Calculated properties

formula  system  expt.  theory  CBM effective mass [mₑ]
zinc-blende ZnSe  biaxially strained by +0.75% in the (001) plane  unstrained ZnSe (zincblende, F-43m): electron mass 0.14 m_e  r2SCAN+D3(BJ)  0.13